We ran r²SCAN on CaMg5S6 (C2/m) and found that its orientationally averaged static dielectric constant ε(0) is 15.5, its mean polar optical phonon energy is 47 meV and its mean energy of the phonon modes ⟨E_ph⟩ is 27 meV.
We ran r²SCAN on wurtzite-kesterite copper zinc silicon sulfide and found that its orientationally averaged static dielectric constant ε(0) is 8.8, its mean polar optical phonon energy is 42 meV and its mean energy of the phonon modes ⟨E_ph⟩ is 29 meV.
We ran r²SCAN on cubic Al1 In3 Sb4 (P-43m) and found that its orientationally averaged static dielectric constant ε(0) is 15.2, its mean polar optical phonon energy is 24 meV and its mean energy of the phonon modes ⟨E_ph⟩ is 17 meV.
When double perovskite Ba2YSbO6 is calculated with r²SCAN, the orientationally averaged static dielectric constant ε(0) is 21.6, the mean polar optical phonon energy is 55 meV and the mean energy of the phonon modes ⟨E_ph⟩ is 37 meV. In the lab, Ba2YSbO6 (Fm-3m) shows a static permittivity of 25 (cubic).
When cubic Cd7 Mg1 Te8 (F-43m) is calculated with r²SCAN, the orientationally averaged static dielectric constant ε(0) is 9.9, the mean polar optical phonon energy is 21 meV and the mean energy of the phonon modes ⟨E_ph⟩ is 14 meV.
When calcite-type gallium borate (R-3c) is calculated with r²SCAN, the orientationally averaged static dielectric constant ε(0) is 9.6, the mean polar optical phonon energy is 81 meV and the mean energy of the phonon modes ⟨E_ph⟩ is 70 meV.
When Cd4SeS3 (Pmn21) is calculated with r²SCAN, the orientationally averaged static dielectric constant ε(0) is 9.0, the mean polar optical phonon energy is 34 meV and the mean energy of the phonon modes ⟨E_ph⟩ is 20 meV.
When monoclinic Cu2 Ga2 S3 Te1 (C2) is calculated with r²SCAN, the orientationally averaged static dielectric constant ε(0) is 11.1, the mean polar optical phonon energy is 37 meV and the mean energy of the phonon modes ⟨E_ph⟩ is 24 meV.